[r²SCAN] Ca3ZnO (#221), (110) surface plane: γ_surf = 0.73 J/m²
[r²SCAN] BaCu4O4 (#125): volume per atom = 14.8 Å³/atom
[G0W0 with the Bethe-Salpeter equation (from r2SCAN)] AlTaO4 (C2/m): G0W0-BSE energy of the first direct exciton = 5.70 eV, theoretical exciton binding energy Eb accounted for in the optical band gap = 1.35 eV
[r²SCAN] Li2Mg3Cl8 (R-3m): magnetic moment = 0.00 μ_B/atom